Simulation summary

Q: What does DFT (PBEsol) give for Lu3Sb2S (space group P-3m1) (lattice parameters set to Sc3Sb2S values)?
A: The DOS near EF (about ±0.2 eV) is 0.255 states/eV per atom, the ħω_p (directional average) is 3.866 eV, the basal-plane Drude plasma energy ħω_p is 4.282 eV, the c-axis Drude plasma frequency is 2.856 eV, the direction-averaged ρλ is 22.98 10⁻¹⁶ Ω m² and the resistivity–mean free path product in the basal plane is 19.01 10⁻¹⁶ Ω m².

Task: estimate the optB88-vdW result for MnRhTe (space group F-43m).
Answer: DOS near EF (about ±0.2 eV) 0.494 states/eV per atom, Fermi velocity averaged over the Fermi surface 4.402 10⁵ m/s, spin polarization near the Fermi level 81.40 % and largest on-site spin moment 4.024 μ_B

Q: What does AM05 give for C5Sn3 (space group R3m)?
A: The DOS near EF (about ±0.2 eV) is 0.147 states/eV per atom.

Task: estimate the OFR2 result for YNiAl (space group P-62m).
Answer: DOS near EF (about ±0.2 eV) 0.790 states/eV per atom

Q: What does HISS give for PbIn2S2Te2 (space group R3m)?
A: The DOS near EF (about ±0.2 eV) is 0.258 states/eV per atom.

Q: What does BLYP give for SrIn2 (space group I41/amd)?
A: The DOS near EF (about ±0.2 eV) is 0.636 states/eV per atom.

Q: What does PBEsol+SOC give for Ni5Al (space group Cmmm)?
A: The DOS near EF (about ±0.2 eV) is 1.175 states/eV per atom, the largest on-site spin moment is 0.267 μ_B and the largest magnitude of the atomic orbital moment μL is 0.022 μ_B.

Q: What does optB88-vdW give for SrIrCuZn (space group R3m)?
A: The DOS near EF (about ±0.2 eV) is 0.438 states/eV per atom and the Fermi velocity averaged over the Fermi surface is 4.673 10⁵ m/s.

Task: estimate the LDA (VWN) result for Ta2NbAsB2 (space group Amm2) (lattice parameters set to Ta2NbAsP2 values).
Answer: DOS near EF (about ±0.2 eV) 0.763 states/eV per atom

Q: What does HSE06 hybrid DFT give for Ni2Al (space group I4/mmm) (lattice parameters set to Pt2Al values)?
A: The DOS near EF (about ±0.2 eV) is 0.366 states/eV per atom and the Fermi velocity averaged over the Fermi surface is 6.475 10⁵ m/s.

Task: estimate the optB88-vdW result for CaRhMnSi2 (space group I-4m2).
Answer: DOS near EF (about ±0.2 eV) 0.633 states/eV per atom, spin polarization near the Fermi level -42.76 % and largest on-site spin moment 2.301 μ_B

Task: estimate the DFT-LDA result for CsCl-type CoSi (space group Pm-3m) (uniaxial strain ε = +0.5% along [001]).
Answer: DOS near EF (about ±0.2 eV) 0.883 states/eV per atom, Fermi velocity averaged over the Fermi surface 2.621 10⁵ m/s, spin polarization near the Fermi level -52.08 %, largest on-site spin moment 0.462 μ_B, energy relative to the unstrained structure -0.132 meV atom⁻¹ and uniaxial stress (tension positive) -0.427 GPa

Task: estimate the WC result for SrLaAuGa (space group F-43m).
Answer: DOS near EF (about ±0.2 eV) 0.744 states/eV per atom and Fermi velocity averaged over the Fermi surface 4.464 10⁵ m/s

Q: What does HSE03 give for FrPtF6 (space group R-3m) (remark: doubtful: the cell isn't fully relaxed)?
A: The DOS near EF (about ±0.2 eV) is 0.693 states/eV per atom.

Task: estimate the DFT (PBEsol) result for BaIn2Ga2 (space group I4/mmm) (at 4 GPa).
Answer: DOS near EF (about ±0.2 eV) 0.214 states/eV per atom

Task: estimate the DFT (PBEsol) result for bcc Ba (+3% (001) biaxial strain).
Answer: DOS near EF (about ±0.2 eV) 1.295 states/eV per atom, Fermi velocity averaged over the Fermi surface 3.684 10⁵ m/s, ħω_p (directional average) 2.886 eV, basal-plane Drude plasma energy ħω_p 2.911 eV, c-axis Drude plasma frequency 2.837 eV and direction-averaged ρλ 24.20 10⁻¹⁶ Ω m²

Task: estimate the HSE06 hybrid DFT result for ZrVGe (space group I4/mmm).
Answer: DOS near EF (about ±0.2 eV) 0.368 states/eV per atom

Q: What does HISS give for HfPd2Mg (space group P63/mmc)?
A: The DOS near EF (about ±0.2 eV) is 0.507 states/eV per atom.

Task: estimate the r2SCAN+rVV10 result for PbGe2Si2 (space group R3m).
Answer: DOS near EF (about ±0.2 eV) 0.053 states/eV per atom

Q: What does DFT (PBEsol) give for La4AlGa3 (space group Cm) (-1% biaxial strain in the (001) plane)?
A: The DOS near EF (about ±0.2 eV) is 0.964 states/eV per atom, the energy relative to the unstrained structure is 1.370 meV atom⁻¹ and the avg. in-plane stress (+ = tension) is -0.904 GPa.

Q: What does AM05+SOC give for BaNa2Mg (space group Fm-3m)?
A: The DOS near EF (about ±0.2 eV) is 0.982 states/eV per atom and the Fermi velocity averaged over the Fermi surface is 3.578 10⁵ m/s.

Q: What does optB88-vdW give for YRhPtPd (space group Pmmm)?
A: The DOS near EF (about ±0.2 eV) is 1.114 states/eV per atom and the Fermi velocity averaged over the Fermi surface is 3.186 10⁵ m/s.

Q: What does r2SCAN+SOC give for Y2GaC (space group R-3m)?
A: The DOS near EF (about ±0.2 eV) is 0.743 states/eV per atom and the Fermi velocity averaged over the Fermi surface is 3.225 10⁵ m/s.

Q: What does r2SCAN meta-GGA give for Hf2NbAlC4 (space group Pmmm)?
A: The DOS near EF (about ±0.2 eV) is 0.123 states/eV per atom.

Task: estimate the r2SCAN+rVV10 result for VS2 (space group R-3m) (remark: not the ground state; doubtful).
Answer: DOS near EF (about ±0.2 eV) 0.734 states/eV per atom and Fermi velocity averaged over the Fermi surface 3.013 10⁵ m/s

Task: estimate the WC result for ScPdCdZn (space group F-43m).
Answer: DOS near EF (about ±0.2 eV) 0.566 states/eV per atom and Fermi velocity averaged over the Fermi surface 5.541 10⁵ m/s

Task: estimate the LDA (VWN) result for Ti2InSb3 (space group P-4m2).
Answer: DOS near EF (about ±0.2 eV) 0.569 states/eV per atom

Task: estimate the HSE06 hybrid DFT result for PtCuAl4 (space group R-3m).
Answer: DOS near EF (about ±0.2 eV) 0.290 states/eV per atom

Q: What does HISS give for Pt3Ag2Cu (space group P-3m1)?
A: The DOS near EF (about ±0.2 eV) is 0.283 states/eV per atom.

Q: What does DFT-LDA give for Hf3TaCN3 (space group Pm-3m) (on the lattice of Hf3ZrCN3)?
A: The DOS near EF (about ±0.2 eV) is 0.301 states/eV per atom.

Q: What does r2SCAN meta-GGA give for CaFe2Al3 (space group P4/mmm) (+2.25% shear, axes [110] and [001])?
A: The DOS near EF (about ±0.2 eV) is 0.502 states/eV per atom, the spin polarization near the Fermi level is -31.37 %, the largest on-site spin moment is 2.424 μ_B, the energy relative to the unstrained structure is 1.350 meV atom⁻¹ and the stress in shear is 1.290 GPa.

Task: estimate the LDA (VWN) result for TiCo5 (space group Cmmm).
Answer: DOS near EF (about ±0.2 eV) 1.060 states/eV per atom, spin polarization near the Fermi level -44.90 % and largest on-site spin moment 1.340 μ_B